Computed values

According to GGA-PBEsol, O substituting for N (site 2 of 3) in Sc3AlN4 (space group Pmmm) (under +0.75% of biaxial strain in the (100) plane ({110} on the underlying cubic axes), 1 in 16) has a lattice constant a of 3.073 Å, a lattice constant b of 4.450 Å, a lattice constant c of 6.210 Å, a mean distance from the doped site to its 6 nearest neighbours of 2.242 Å and a change in volume per atom of -0.338 %.

At the LDA level, zeta′-SnAu<sub>5</sub> (remark: doubtful) shows a density of states within about 0.4 eV of the Fermi level of 0.271 states/eV per atom.